{"formula": "CoAl (cobalt aluminide)", "sg": "No. 221", "case": "Cl bound to the Al vacancy", "xc": "r²SCAN", "remark": "not checked against measurements; run without spin, though r2SCAN would give the crystal moments; the small cell strains the interstitial, raising its energy", "log10 of the vacancies per host atom needed to trap half of the Cl (100 °C)": -74.9, "log10 of the vacancies per host atom needed to trap half of the Cl (400 °C)": -41.8, "log10 of the vacancies per host atom needed to trap half of the Cl (800 °C)": -26.5}
{"formula": "NiSi (nickel monosilicide)", "sg": "No. 62", "case": "Cl bound to the Si vacancy", "xc": "r²SCAN", "remark": "not checked against measurements; the small cell strains the interstitial, raising its energy", "log10 of the vacancies per host atom needed to trap half of the Cl (100 °C)": -53.1, "log10 of the vacancies per host atom needed to trap half of the Cl (400 °C)": -29.5, "log10 of the vacancies per host atom needed to trap half of the Cl (800 °C)": -18.5}
{"formula": "RhAl (rhodium aluminide)", "sg": "No. 221", "case": "Cl bound to the Rh vacancy", "xc": "r2SCAN+rVV10 on rescaled r2SCAN geometries", "remark": "not checked against measurements; the small cell strains the interstitial, raising its energy", "log10 of the vacancies per host atom needed to trap half of the Cl (100 °C)": -61.9, "log10 of the vacancies per host atom needed to trap half of the Cl (400 °C)": -34.8, "log10 of the vacancies per host atom needed to trap half of the Cl (800 °C)": -22.2}